Simulation summary

orthorhombic AuC$_{2}$N$_{3}$ [Cmcm, No. 63], -1.2% biaxial strain in the (001) plane by r2SCAN+D3(BJ) (remark: without LO-TO splitting) => highest zone-center phonon 2438 cm⁻¹
rhombohedral Ga$_{3}$Al$_{2}$P$_{2}$Sb$_{3}$ [R3m, No. 160] by LDA => formation energy -0.24 eV per atom
hexagonal nickel nitride Ni$_{3}$N [P$\bar{6}$m2, No. 187] by LDA => density of states within about 0.2 eV of the Fermi level 0.913 states/eV per atom, mean Fermi velocity 2.032 10⁵ m/s, spin polarisation near the Fermi level -32.59 %, largest spin moment on one atom 0.435 μB
BaMg4Ga2Pb [P4/mmm] by PET-OMAD-S (machine-learned potential) => lowest optical phonon at the zone centre (negative if imaginary) 62.53 cm⁻¹
tetragonal strontium iridium zinc carbide Sr$_{2}$IrZnC [P4/mmm, No. 123], on the lattice of Sr2IrAuC by r2SCAN => resistivity times mean free path, ρλ (along c) 9.570 10⁻¹⁶ Ω m²
monoclinic Ta$_{2}$Nb$_{3}$VAsP$_{5}$ [Cm, No. 8] by AM05 (remark: doubtful: it includes the strain energy of another functional's geometry) => formation energy -0.95 eV per atom
monoclinic yttrium hafnium zirconium antimonide Y$_{4}$HfZr$_{3}$Sb$_{4}$ [C2/m, No. 12] by SevenNet-0 (machine-learned potential) => bulk modulus 82 GPa
tetragonal ordered Mo$_{0.5}$W$_{0.5}$O$_{2}$ [P$\bar{4}$2$_{1}$m, No. 113] by r2SCAN => formation energy -2.09 eV per atom
RbBrF2 [P63/mmc] by HSE06 => computed band gap 4.62 eV
HfPd3 [Pm-3m] by PBEsol+SOC => computed band gap 0.00 eV
cubic Nb-Ir compound Nb$_{3}$Ir [Pm$\bar{3}$n, No. 223] by PET-OMAD-S (machine-learned potential) => shear modulus (Hill average) 85.28 GPa, Young's modulus (Hill average) 224.8 GPa, elastic constant C11 358.0 GPa, elastic constant C12 129.7 GPa, elastic constant C44 70.07 GPa, highest zone-centre vibration of the computed cell 275.7 cm⁻¹
rhombohedral Hg$_{4}$Mg$_{3}$Se$_{2}$Te$_{5}$ [R3m, No. 160] by revPBE0 => computed smallest direct gap 0.940 eV